Simulation summary

formula & symmetry & functional & enthalpy of formation [eV atom⁻¹] \\
\hline
cubic As1 Li1 Mg1 Rh1 & F-43m & PBEsol & -0.40 \\